DFT results

formula	symmetry	case	theory	remark	result
Mo3Al	Pm-3n	free-standing 0.68 nm thick (100) film, 5 atomic layers, both faces Al/Mo-terminated	PBEsol on rescaled r2SCAN geometries	not checked against measurements	excess energy over the bulk crystal (0 K, surplus atoms referred to Al metal) 0.775 eV/atom; excess energy per nominal surface area (0 K, surplus atoms referred to Al metal) 2.82 J/m²
niobium arsenide (NbAs)	I4$_1$md, No. 109	suspended (100)-oriented film, 0.52 nm in thickness,, 3-atomic-layer-thick film	PBEsol on rescaled r2SCAN geometries	not checked against measurements	excess energy over the bulk crystal (0 K) 1.067 eV/atom; excess energy per nominal surface area (0 K) 2.55 J/m²
tungsten carbide (WC)	P$\bar{6}$m2, No. 187	suspended (0001)-oriented film, 0.43 nm in thickness,, 3-layer slab, W-terminated on both sides	PBEsol on rescaled r2SCAN geometries	not checked against measurements	excess energy over the bulk crystal (0 K, surplus atoms referred to W metal) 1.085 eV/atom; excess energy per nominal surface area (0 K, surplus atoms referred to W metal) 3.57 J/m²
silver (Ag)	Fm$\bar{3}$m, No. 225	suspended (111)-oriented film, 3.08 nm in thickness,, 13-atomic-layer-thick film	PBEsol on rescaled r2SCAN geometries	not checked against measurements	excess energy over the bulk crystal (0 K) 0.068 eV/atom; excess energy per nominal surface area (0 K) 1.00 J/m²
nickel monosilicide (NiSi)	Pnma, No. 62	freestanding nanowire (growth direction [010], diameter 0.8 nm), 14 atoms/cell, cell formula Ni$_7$Si$_7$	PBEsol on rescaled r2SCAN geometries	not checked against measurements; partly reconstructed from the ideal cut	excess energy over the bulk crystal (0 K) 0.814 eV/atom; excess energy per nominal surface area (0 K) 2.19 J/m²
tantalum (Ta)	Im$\bar{3}$m, No. 229	suspended (110)-oriented film, 0.47 nm in thickness,, 2-atomic-layer-thick film	RPBE on rescaled r2SCAN geometries	not checked against measurements	excess energy over the bulk crystal (0 K) 1.105 eV/atom; excess energy per nominal surface area (0 K) 2.25 J/m²
AlIr	Pm$\bar{3}$m, No. 221	freestanding nanowire (growth direction [110], diameter 0.49 nm), 6 atoms/cell, cell formula Al$_3$Ir$_3$	PBEsol on rescaled r2SCAN geometries	not checked against measurements	excess energy over the bulk crystal (0 K) 2.025 eV/atom; excess energy per nominal surface area (0 K) 2.98 J/m²
copper (Cu)	Fm$\bar{3}$m, No. 225	suspended (111)-oriented film, 0.21 nm in thickness,, number of atomic layers N = 1	PBEsol on rescaled r2SCAN geometries	not checked against measurements	excess energy over the bulk crystal (0 K) 0.975 eV/atom; excess energy per nominal surface area (0 K) 1.42 J/m²
zirconium nitride (ZrN)	Fm$\bar{3}$m, No. 225	suspended (110)-oriented film, 0.49 nm in thickness,, 3-atomic-layer-thick film	PBEsol on rescaled r2SCAN geometries	not checked against measurements	excess energy over the bulk crystal (0 K) 0.918 eV/atom; excess energy per nominal surface area (0 K) 3.01 J/m²
tungsten (W)	Im$\bar{3}$m, No. 229	freestanding nanowire (growth direction [110], diameter 0.8 nm), 14 atoms in one repeat length	PBEsol on rescaled r2SCAN geometries	not checked against measurements	excess energy over the bulk crystal (0 K) 1.989 eV/atom; excess energy per nominal surface area (0 K) 4.02 J/m²
AlPt	P2$_1$3, No. 198	suspended (111)-oriented film, 0.84 nm in thickness,, thickness: 12 atomic layers, surfaces: nonequivalent, top termination: Pt, cut 0.87 Å above the next Al layer	RPBE on rescaled r2SCAN geometries	not checked against measurements	excess energy over the bulk crystal (0 K) 0.361 eV/atom; excess energy per nominal surface area (0 K) 1.64 J/m²
cobalt aluminide (CoAl)	Pm$\bar{3}$m, No. 221	suspended (111)-oriented film, 0.41 nm in thickness,, 5-layer slab, Al-terminated on both sides	r2SCAN on rescaled PBEsol geometries	not checked against measurements	excess energy over the bulk crystal (0 K, surplus atoms referred to Al metal) 0.748 eV/atom; excess energy per nominal surface area (0 K, surplus atoms referred to Al metal) 2.17 J/m²